Formula & Space group & Functional & Formation energy [eV atom⁻¹] \\
\hline
BaPtSi$_3$ & I4mm & DFT (LDA) & -0.7 \\